Zn_Si defect near the interface between amorphous SiO2 and the amorphous InGaZnO4 beneath it, a-SiO2 side, 2.1 Å from interface 2, site with 4 O nearest neighbors
functional: hybrid DFT (HSE06)
remark: one site in one model; this method missed its lab check
isotropic O-17 hyperfine coupling constant of the atom with the largest spin density, charge state +1: -48.7 MHz